LAK on r2SCAN geometries predicts that an O atom (bonded to 3 In and 1 Zn at 1.89 to 2.29 Å) in a-InGaZnO4 obtained at a quenching rate of 3 K ps⁻¹ (melt-quench model no. 7, without defects) (remark: such values missed their lab check; a learned potential made the glass) has a ¹⁷O quadrupole coupling C_Q (eQV_zz/h) of 1.05 MHz.